First-principles data

Q: What does PBE+D3(BJ) give for TaWS2Se2 (space group P-6m2)?
A: The volume is 19.3 Å³ per atom.

Q: What does revPBE+D3 give for Zn3SSeTe (space group P3m1)?
A: The volume is 23.2 Å³ per atom.

Task: estimate the MACE-MPA-0 (machine-learned potential) result for trigonal ordered ZnS₀.₆₂₅Se₀.₃₇₅ (space group P3m1).
Answer: volume 21.5 Å³ per atom

Q: What does PET-OMat-S (machine-learned potential) give for BaCuP (space group P63/mmc)?
A: The volume is 23.7 Å³ per atom.

Q: What does DFT-LDA give for cubic copper(III) oxide (space group Pn3̄m)?
A: The volume is 9.6 Å³ per atom.

Q: What does rVV10 give for W2Mo2S5Se3 (space group P3m1) (+1.2% biaxial strain in the (0001) plane)?
A: The volume is 19.9 Å³ per atom.

Task: estimate the DFT (PBEsol) result for CdZn3O4 (space group P3m1) (+4.5% uniaxial strain along [0001]).
Answer: volume 12.9 Å³ per atom

Task: estimate the DFT (PBE) result for tetragonal ordered GaP₀.₅As₀.₅ (space group P4̄m2).
Answer: volume 22.2 Å³ per atom

Q: What does DFT (PBE) give for hexagonal Zr₄GeAlC₂ (space group P6̄m2)?
A: The volume is 17.0 Å³ per atom.

Task: estimate the DFT (PBE) result for cubic cobalt monogermanide (space group F4̄3m).
Answer: volume 18.2 Å³ per atom

Q: What does Stillinger-Weber (force field) give for rhombohedral ordered Cd₀.₆Zn₀.₄S (space group R3m) (uniaxial strain ∥ [112̄0]: -1%)?
A: The volume is 22.5 Å³ per atom.

Q: What does MACE-MPA-0 (machine-learned potential) give for SnCO4 (space group P4/nbm)?
A: The volume is 9.3 Å³ per atom.